Simulation summary

Calculations on KMgRhCl6 (#149) with BEEF-vdW yield a calculated smallest valence-to-conduction band gap at the same k-point of 1.811 eV.
Calculations on La4Se5S (#2) with PET-MAD-S 1.6 (machine-learned potential) yield an average volume per atom of 33.7 Å³/atom.
With DFT-PBEsol, we obtain for BaMg2Au2 (I4/mmm) an E_f of -0.60 eV atom⁻¹.
With MACE-MPA-0 (machine-learned potential), we obtain for LiBiW2O8 (I-4) an average volume per atom of 13.3 Å³/atom.
Calculations on SrCu2Sn2 (#12) (+1% uniaxial strain along [001]) with r2SCAN-L yield a near-Fermi-level density of states (DOS, window half-width ≈ 0.2 eV) of 0.392 states/eV per atom.
Calculations on GaAlAsBi (#156) with SCAN (remark: doubtful: it includes the strain energy of another functional's geometry) yield an E_f of -0.16 eV atom⁻¹.
With DFT-HSE06, we obtain for Ba6SrCa2Zn3 (#35) a calculated energy gap of 0.00 eV.
Calculations on Cu5InTe (#123) with MACE-MPA-0 (machine-learned potential) yield a frequency of the lowest Γ-point optical mode (negative values denote imaginary frequencies) of 67.58 cm-1.
Calculations on InFeB2O6 (#148) (-2% uniaxial strain along [11-20]) with DFT-HSE06 (remark: not the ground state) yield an average volume per atom of 9.6 Å³/atom.
With DFT-r2SCAN, we obtain for CaInVF6 (#149) (remark: without LO-TO splitting) a highest phonon wavenumber at q = 0 (without LO–TO splitting) of 500 cm-1.
With DFT-PBEsol, we obtain for Hf4SiC2As (#187) a resistivity ρ at 300 K of 24.5 micro-ohm cm.
With DFT-r2SCAN, we obtain for In2SnS5 (#1) an E_f of -0.55 eV atom⁻¹.
Calculations on WZr2TiN4 (#25) with DFT-PBEsol yield a bulk modulus B of 299 GPa.
Calculations on RbInGeBr6 (#149) with PET-OMat-S (machine-learned potential) yield an average volume per atom of 38.9 Å³/atom.
Calculations on Sn3Se4Te2 (P3m1) (at 2 GPa) with r2SCAN+D3(BJ) yield a near-Fermi-level density of states (DOS, window half-width ≈ 0.2 eV) of 0.153 states/eV per atom.
Calculations on MgLaPd2 (R-3m) with DFT-PBEsol yield a ρλ perpendicular to the c-axis of 12.83 10⁻¹⁶ Ω m², a (ρλ)_c of 28.80 10⁻¹⁶ Ω m², a Poisson's ratio νH in the Hill approximation of 0.327, a longitudinal sound velocity vl (polycrystalline) of 3.960 km/s, a speed of sound (shear waves, polycrystal) of 2.010 km/s and a θD^el of 242.8 K.